MgRuGe2O6 (space group C2/m) was studied in DFT (PBEsol), where its mean distance from the Ge site to its 5 nearest neighbours equals 1.926 Å.
Within DFT (PBEsol), GeSbAs2 (space group Cm) is found to have a mean distance from the Ge site to its 5 nearest neighbours of 2.693 Å.
HfGe3O8 (space group Pm) was studied in DFT (PBEsol), where its mean distance from the Ge site to its 5 nearest neighbours equals 1.853 Å.